First-principles data

* Y4As3N (space group Pm-3m): DFT (PBEsol) formation energy -1.36 eV/atom
* In2Al2PSb3 (space group R3m, #160): optB86b-vdW (remark: doubtful: it includes the strain energy of another functional's geometry) formation energy -0.12 eV/atom
* IrRh2P3I5Cl (space group Cm, #8): rVV10 formation energy -0.53 eV/atom
* RhNiSb (space group P4/nmm, #129): r²SCAN+rVV10 formation energy -0.30 eV/atom